| compound | space group | system | method | result |
|---|---|---|---|---|
| InGeTe$_{3}$ | #148 | - | DFT-HSE06 | V/N 34.3 Å^3/atom |
| MgBeGe$_{2}$As$_{4}$ | #121 | - | DFT-HSE06 | V/N 22.0 Å^3/atom |
| V$_{2}$SnC MAX phase | - | (10-12) surface | DFT-PBEsol | work function φ 3.82 eV |
| LiGaSi | F-43m | - | strained cells' levels (r2SCAN, without spin-orbit coupling) | electron deformation potential 3.5 eV |
| Zn$_{2}$Sn$_{2}$SbP$_{3}$ | #17 | - | r2SCAN, of the electrons alone, at long wavelengths | optical anisotropy Δn 0.016; optical index n 3.583 |
| rock-salt LuTe | #225 | - | DFT-r2SCAN | net spin moment 0.00 μB per atom |
| Ta$_{2}$O$_{5}$ | #59 | - | DFT-r2SCAN | B$_{0}$ 215 GPa |
| HfGe | #62 | - | r2SCAN+rVV10 | V/N 18.0 Å^3/atom |